corundum (Al$_{2}$O$_{3}$), Cu–N complex (Cu$_\text{i}$–N$_\text{O}$), charge +1, spin 1/2, about C1 symmetry, nucleus: Al with 5 O at 1.83 to 2.12 Å and 1 N at 1.88 Å, 2.8 Å from the atom with the most spin; DD-PBE0 on HSE06 geometries; ²⁷Al quadrupolar coupling constant: -8.74 MHz; net spin within the atom's Voronoi cell: 0.000 electrons
diffusion of O along the Σ11 (113)[1-10] symmetric tilt GB in fcc Al; RPBE (remark: the same calculation in r2SCAN missed its lab check); segregation energy relative to the most stable site in bulk Al (negative = favourable): -0.09 eV
SiF$_{3}$-OSi(OH)$_{3}$ cluster model of SiO$_{2}$ in the second intermediate state of silicon–oxygen bond scission by HF$_{2}$⁻ in water, 6 further explicit waters, etchant at 1 mol/L, associative path; at this point: adduct; ωB97M-V/SMD//B3LYP-D4; Wiberg bond order between the central Si and the leaving O: 0.57; intrinsic atomic orbital (IAO) charge on the Si center: 1.98 e; IAO charge on the leaving O: -1.04 e
CH$_{3}$CHCH$_{2}$N(CH$_{3}$)CH$_{3}$* dissociation to CH$_{3}$CHCH$_{2}$* + N(CH$_{3}$)$_{2}$* on Ni$_{2}$Al$_{3}$(10-11)-Al; rev-vdW-DF2; breaking C-N bond distance at the TS: 2.38 angstrom; magnitude of the TS imaginary frequency with the slab atoms held fixed: 183 cm⁻¹; Bader charge on the adsorbate in the transition state (net): -0.97 e; E$_{ZPE}$(TS) − E$_{ZPE}$(IS): -0.16 eV
amorphous ternary oxide containing indium and gallium in a mole ratio of 1 to 1, O atom (bonded to 2 In and 1 Ga at 1.87 to 2.12 Å), melt-quench model no. 5, without defects; HSE06 on r2SCAN geometries (remark: such values missed their lab check; a learned potential made the glass); ¹⁷O quadrupole coupling C_Q (eQV_zz/h): 6.31 MHz
4-atom Mg cluster on H-covered Si(100)-(2×1), each dimer atom bearing one H, lowest-energy isomer identified, without surface reaction; HSE06+D3(BJ)//r2SCAN+rVV10 (remark: the same calculation in r2SCAN+rVV10 missed its lab check; the intact adatom is only metastable; rests on an intact structure that is metastable against reacting with the surface; the program warned about an electronic state); energy released per atom when isolated adatoms aggregate into the cluster (positive if exothermic): 0.25 eV
gaseous WF4Cl, name: chlorotetrafluorotungsten; G0W0@ωB97X-D3(BJ)//ωB97X-D3(BJ) (remark: not checked against measurements); electron binding energy of occupied level 7, numbered downward from the highest with degenerate levels taken together: 15.0 eV; electron binding energy of occupied level 8, numbered downward from the highest with degenerate levels taken together: 15.1 eV; electron binding energy of occupied level 9, numbered downward from the highest with degenerate levels taken together: 15.2 eV; electron binding energy of occupied level 10, numbered downward from the highest with degenerate levels taken together: 15.5 eV; electron binding energy of occupied level 11, numbered downward from the highest with degenerate levels taken together: 15.6 eV; electron binding energy of occupied level 12, numbered downward from the highest with degenerate levels taken together: 16.1 eV
zinc-blende ZnS(110) with as many H$_{2}$S as top-layer Zn, one in three dissociated to SH and H, C atom (in C6H7N; bonded to 2 C and N) of reacted aniline (bonded to the surface, from which H2S came loose), coverage 0.82 × 10¹⁴ cm⁻²; r2SCAN+rVV10 (remark: the surface is metastable, as it has a lower form; other products may be lower); C-C bond distance: 1.39 angstrom; C-N bond distance: 1.44 angstrom; height h above the top non-H atom of the adsorbate-free slab: 0.9 angstrom
Si-O hydrolysis step in acidic wet etching of SiO$_{2}$ (modeled by the SiF$_{3}$-OSi(OH)$_{3}$ cluster) with aqueous H$_{3}$O⁺, 6 extra explicit H2O, [etchant] = 1 M, associative pathway; ωB97M-V/SMD//B3LYP-D4 (remark: this method missed its lab check; probably too high, as the hydronium must stay beside the bond); effective activation Gibbs energy at 25 °C (maximum rise above the lowest preceding minimum, reactants included): 45.1 kJ mol⁻¹; lg(k/s⁻¹) per bond from Eyring theory at 25 °C and c(etchant) = 1 mol/L: 4.9; log10 of the bimolecular Eyring rate constant per bond (L mol⁻¹ s⁻¹, 25 °C, dilute limit): 4.9
amorphous indium gallium zinc oxide with an atomic ratio of In:Ga:Zn = 1:4:1, O atom (bonded to 1 In, 2 Ga and 1 Zn; to 1 In, 1 Ga and 1 Zn without the defect; 2.48 Å from the defect) at an O vacancy holding one H (charge -1; as H on metal; the missing O was bonded to 1 In, 1 Ga and 1 Zn; nearest metals Ga at 1.5 Å, In at 1.8 Å, Zn at 2.3 Å, In at 3.4 Å and Ga at 3.6 Å); LAK on r2SCAN geometries (remark: such values missed their lab check; a learned potential made the glass; metals trap two of the electrons, and in HSE06 such forms are almost never as stable as charge +1); ¹⁷O quadrupole coupling C_Q (eQV_zz/h): -3.24 MHz
Mg-doped wurtzite ZnS with Mg on 25% of cation sites, cell and ions relaxed to zero stress, single Zn$_{36}$Mg$_{12}$S$_{48}$ SQS cell; r2SCAN+rVV10; cell volume per cation: 40.26 Å^3; axial ratio c/a: 1.634; mean wurtzite u value: 0.3754
hydroxylated α-cristobalite SiO$_{2}$(101) (single silanols, 4.9 OH/nm²), band of the torsion of OH bonded to Si (one mode per cell) at the reacting site before the step O-HfI3* + NH3 → O-HfI2(NH2)* + HI (earlier: HfI4 binds at O-H and loses I as HI), cell covering 1.6 square nanometres; r2SCAN+rVV10 (remark: not checked against measurements); surface-normal component of the infrared intensity per cell: 0.1 km/mol
Ir (space group Fm-3m), cleavage along a (111) plane doped with Cd at Ir sites, 1 Cd per 4 primitive in-plane unit cells (planar density 3.91 × 10¹⁴ cm⁻²), electrically neutral cell, cleaved between layers initially 2.22 Å apart, Cd on the relaxed fracture surface; DFT (r2SCAN); work function Φ (of the face with Cd): 4.88 eV
Zn4SeS3 (space group P-43m), Pb on Zn's site, an ordered alloy; DD-RSH-CAM; ZPL (e⁻ capture at q = +1): 2.25 eV; structural relaxation energy after a defect of charge +1 captures an electron: 0.52 eV; mean phonon energy of the q → q − 1 electron-capture transition with q = +1: 33 meV; lower-bound estimate of the Huang–Rhys parameter S for electron trapping in charge state +1: 15.7; classical NMP barrier (e⁻ capture, initial charge state +1): 1.45 eV; emission peak energy for radiative electron capture in charge state +1: 1.73 eV
amorphous In-Ga-Zn oxide (In:Ga:Zn = 2:1:1), O atom (bonded to 2 In and 1 Ga; to 2 In and 2 Ga without the defect; 3.82 Å from the defect) at an O vacancy (charge +2; the missing O was bonded to 1 In, 2 Ga and 1 Zn; nearest metals Ga at 2.1 Å, Ga at 2.3 Å, In at 2.7 Å, Ga at 3.0 Å and Zn at 3.0 Å); HSE06 on r2SCAN geometries (remark: such values missed their lab check; a learned potential made the glass; includes a lasting rearrangement of the glass); ¹⁷O quadrupole coupling C_Q (eQV_zz/h): 3.04 MHz
amorphous indium gallium zinc oxide with an atomic ratio of In:Ga:Zn = 4:1:1, In atom (bonded to 5 O; 3.89 Å from the defect) at an O vacancy holding one H (charge -1; as H on metal; the missing O was bonded to 4 In; nearest metals In at 1.9 Å, In at 1.9 Å, In at 2.2 Å, In at 2.7 Å and In at 3.9 Å); LAK on r2SCAN geometries (remark: such values missed their lab check, which had only other elements; a learned potential made the glass; it may ionize in a larger cell; metals trap two of the electrons, and in HSE06 such forms are almost never as stable as charge +1); indium-115 quadrupolar coupling C_Q: 369 MHz
bare tetragonal SrTiO3(001), SrO-ended, ordered monolayer of the alcohol C8H18O (R-OH → RO* + H*, R = octyl, H* on a surface anion); rev-vdW-DF2 (remark: not checked against measurements; a small difference, which magnifies errors); differential reaction energy per molecule from 3.30 to 4.95 molecules/nm² (negative = favorable): -1.7 eV
gaseous Rh(Me-amd)2, name: bis(N,N'-dimethylacetamidinato)rhodium; binary-encounter-Bethe (BEB) theory on Hartree-Fock orbitals with an ωB97M-V threshold (remark: not checked against measurements); rate coefficient for ionization by electron impact (Maxwell–Boltzmann distribution, k_BT_e = 2 eV): 1.4e-15 m³/s; rate coefficient for ionization by electron impact (Maxwell–Boltzmann distribution, k_BT_e = 3 eV): 8.6e-15 m³/s
Sc/P co-substituted Pca2₁ Hf$_{0.5}$Zr$_{0.5}$O$_{2}$ (Sc on 6.25% of cation sites, P on 6.25% of cation sites), zero external stress, one Hf$_{14}$Zr$_{14}$Sc$_{2}$P$_{2}$O$_{64}$ SQS supercell, one domain, index 1 for the long axis and 3 for the polar axis, pointing along P relative to fluorite; DFT-LDA (remark: not checked against measurements; linear only in small strains); C11: 359 GPa; C22: 355 GPa; C33: 351 GPa; C23: 139 GPa; C13: 123 GPa; C12: 153 GPa
amorphous In-Zn oxide (In:Zn = 5:1), O atom (neighbours Zn at 2.01 Å (which has 3 O), In at 2.05 Å (6 O), Zn at 2.09 Å (4 O), In at 2.18 Å (6 O); 2.76 Å from the defect) at an O vacancy (charge 0; the missing O was bonded to 1 In and 2 Zn; nearest metals Zn at 1.6 Å, Zn at 1.6 Å, In at 1.8 Å, In at 3.1 Å and In at 3.6 Å); r2SCAN with half a core hole (remark: such values missed their lab check; a learned potential made the glass); O K-edge XANES onset shift (same atom, with defect minus without): -0.28 eV; E$_{centroid}$(with defect) − E$_{centroid}$(without defect) for the same atom's O K-edge absorption: -0.10 eV
V_O defect in the interface region of GeO$_{2}$ on Ge(110), within a-GeO$_{2}$, 4.4 Å beyond interface 1, first shell of 2 Ge; hybrid DFT (HSE06) (remark: one site in one model; a metastable level; this method missed its lab check; includes rebonding); ΔQ (+2/+1): 15.3 amu^½ Å
Sr/Nb co-substituted Pca2₁ ZrO$_{2}$ (Sr on 6.25% of cation sites, Nb on 12.5% of cation sites), cell and ions relaxed to zero stress, single Zr$_{26}$Nb$_{4}$Sr$_{2}$O$_{64}$ SQS cell; DFT-LDA (remark: not checked against measurements); a lattice parameter: 5.218 angstrom; cell parameter b: 5.026 angstrom; c: 5.071 angstrom
pristine monoclinic ZrO$_{2}$(001), etch step CH2F2(g) → CH2F (on 1 O and 1 Zr) + F (on 2 Zr), with the surface's Zr-O parted (CH2F2 breaking its C-F bond), simulation cell with a 1.07 nm² cross-section parallel to the surface; r2SCAN+rVV10 (remark: the surface is metastable, as it has a lower form); F-C separation at the saddle point (bond broken in the reaction): 2.12 angstrom; lower bound on the magnitude of the transition-state imaginary frequency: 373 cm⁻¹
amorphous In-Ga-Zn oxide (In:Ga:Zn = 1:1:2), Ga atom (bonded to 4 O; 2.30 Å from the defect) at an O vacancy with one H 3.7 Å away (charge -1; as H on metal; the missing O was bonded to 2 Ga and 1 Zn; the metals nearest to the vacant site are Zn at 1.4 Å, In at 1.9 Å, Zn at 2.3 Å, Ga at 3.0 Å and Zn at 3.3 Å); DFT (r2SCAN) (remark: not checked against measurements; a learned potential made the glass; metals trap two of the electrons, and in HSE06 such forms are almost never as stable as charge +1; without the cell's charged background, about 0.2 eV higher per unit of positive charge; with the core hole its sign may differ); initial-state gallium 1s core-electron binding energy minus its mean value in the film without defects: -0.09 eV; initial-state contribution to the Ga 1s binding energy shift, referenced to the same atom with no defect present: 0.17 eV